- HfPbTe4Tl2 (space group C2/c, #15): r2SCAN+rVV10 mean Tl Bader volume 31.7 Å^3, mean Pb Bader volume 27.1 Å^3, mean Hf Bader volume 15.5 Å^3, mean Te Bader volume 39.9 Å^3
- Al5Ta (space group P6322, #182): r²SCAN mean Ta Bader volume 23.2 Å^3, mean Al Bader volume 14.5 Å^3
- In5MnPd6 (space group Cmmm, #65): r²SCAN mean Mn Bader volume 12.1 Å^3, mean Pd Bader volume 18.6 Å^3, mean In Bader volume 16.2 Å^3
- Ag3Ga5La2 (space group Ibam, #72): r²SCAN mean La Bader volume 23.4 Å^3, mean Ag Bader volume 21.9 Å^3, mean Ga Bader volume 19.1 Å^3
- CoRuAs6 (space group C2/m): r²SCAN mean Co Bader volume 11.7 Å^3, mean Ru Bader volume 16.9 Å^3, mean As Bader volume 19.5 Å^3
- CSb6Ti10 (space group P-31m, #162): r²SCAN mean Ti Bader volume 11.9 Å^3, mean C Bader volume 14.0 Å^3, mean Sb Bader volume 27.8 Å^3
- GeInLa (space group Cmcm, #63): r²SCAN mean La Bader volume 23.9 Å^3, mean In Bader volume 25.8 Å^3, mean Ge Bader volume 27.7 Å^3
- AgLa2O6Pt (space group C2/m, #12): r²SCAN mean Ag Bader volume 15.3 Å^3, mean La Bader volume 18.7 Å^3, mean Pt Bader volume 12.4 Å^3, mean O Bader volume 12.2 Å^3
- MgRuZn2 (space group P4/mmm, #123): r²SCAN mean Mg Bader volume 5.3 Å^3, mean Ru Bader volume 21.0 Å^3, mean Zn Bader volume 15.5 Å^3
- F14Mg3Sr4 (space group P-62m, #189): r²SCAN mean Sr Bader volume 15.8 Å^3, mean Mg Bader volume 4.7 Å^3, mean F Bader volume 14.2 Å^3
- Y2TaRu3 (space group Cmmm): r²SCAN mean Y Bader volume 13.9 Å^3, mean Ta Bader volume 14.4 Å^3, mean Ru Bader volume 22.3 Å^3
- GdO6OsRa2 (space group Fm-3m, #225): r²SCAN mean Ra Bader volume 25.3 Å^3, mean Gd Bader volume 13.9 Å^3, mean Os Bader volume 10.7 Å^3, mean O Bader volume 13.2 Å^3
- Pu3S8ScTl3 (space group R-3m, #166): r2SCAN+rVV10 mean Tl Bader volume 30.8 Å^3, mean Sc Bader volume 10.4 Å^3, mean Pu Bader volume 19.8 Å^3, mean S Bader volume 29.6 Å^3
- Pt2Sc3Zn3 (space group P-62m, #189): r²SCAN mean Sc Bader volume 11.0 Å^3, mean Pt Bader volume 26.1 Å^3, mean Zn Bader volume 20.0 Å^3
- FeCu6Zn3 (space group P21/m): r²SCAN mean Fe Bader volume 11.8 Å^3, mean Cu Bader volume 12.2 Å^3, mean Zn Bader volume 12.0 Å^3
- rock-salt CaSe (space group Fm-3m): r2SCAN+rVV10 mean Ca Bader volume 13.8 Å^3, mean Se Bader volume 37.8 Å^3